DFT results

| compound | space group | case | theory | remark | result |
|---|---|---|---|---|---|
| Zr8FeNi3 | P422 | - | BLYP | doubtful: it includes the strain energy of another functional's geometry | energy of formation -0.3 eV/atom |
| ZnHfN2 | I-42d | +2.4% biaxial strain in the (001) plane | PET-MAD-S 1.6 (machine-learned potential) | - | volume 14 Å³/atom |
| Y<sub>2</sub>PS | C2/m, No. 12 | - | DFT-PBEsol | - | calculated band gap 0.0 eV |
| Cu<sub>3</sub>CrAs<sub>2</sub> | P-4m2, No. 115 | - | PET-OMat-S (machine-learned potential) | - | volume 14 Å³/atom |